When ordered Ge0.5Si5.5C [No. 160] (-0.8% uniaxial strain along [0001]) is calculated with PBEsol, the mean atomic volume is 17 Å^3/atom.
When AlPbAgTe3 [No. 8] is calculated with PBEsol, the softest optical mode frequency at q = 0 (negative if unstable) is 27.90 cm-1.
When Ruddlesden-Popper TiSr2O4 (+1.5% biaxial strain in the (110) plane, other dimensions held) is calculated with LAK, the calculated minimum direct band gap is 2.748 eV.
We ran rigid-ion Morse (force field) on 3R-AlCuO2 (-3% biaxial strain in the (11-20) plane) and found that its strain-induced change in total energy is 33.51 meV atom⁻¹ and its average in-plane normal stress (+ tensile, − compressive) is -19.33 GPa.
We ran GFN1-xTB (tight binding) on C5Ge3Si2 [R3m] (remark: doubtful: it relaxed to a cell whose proportions differ from the given one's by over 8%) and found that its mean atomic volume is 12 Å^3/atom.
When AlIn4N4Sb [No. 160] is calculated with PET-MAD-S 1.6 (machine-learned potential), the ΔH_f is -0.3 eV atom⁻¹.
When GaIn2P3 [No. 156] is calculated with r2SCAN, the softest optical mode frequency at q = 0 (negative if unstable) is 38.46 cm-1.
We ran optB86b-vdW on Hf3S2SeTe3 [No. 146] (remark: doubtful: it includes the strain energy of another functional's geometry) and found that its ΔH_f is -1.2 eV atom⁻¹.
We ran BLYP on TlRb3Cl4 [No. 139] (+3% biaxial strain in the (100) plane, other dimensions held) and found that its calculated bandgap energy is 3.9 eV.
We ran PET-MAD-S 1.6 (machine-learned potential) on RbIF [No. 139] (remark: without LO-TO splitting) and found that its highest-frequency Γ mode without LO–TO splitting is 280 cm-1.
When ordered Pd2Ge0.5Si0.5 [No. 123] is calculated with r2SCAN, the Hill shear modulus is 52.39 GPa, the Young's modulus (Voigt–Reuss–Hill average) is 141.8 GPa, the elastic constant C11 is 219.0 GPa, the elastic constant C12 is 158.3 GPa, the elastic constant C13 is 124.0 GPa and the elastic constant C33 is 207.9 GPa.
When Ta2SiC [Immm] is calculated with HISS, the D(E) averaged from about 0.2 eV below to about 0.2 eV above E_F is 0.182 states/eV per atom and the average electron speed at the Fermi level is 7.134 10⁵ m/s.